- Rh-substituting Ag at the [001] symmetric tilt Σ5 (310) grain boundary in CsCl-type RhAl, substituting on the most open Rh site, one solute atom per 0.84 nm²: r2SCAN (remark: not checked against measurements) segregation energy from a substitutional site in bulk RhAl (negative if bound) -1.09 eV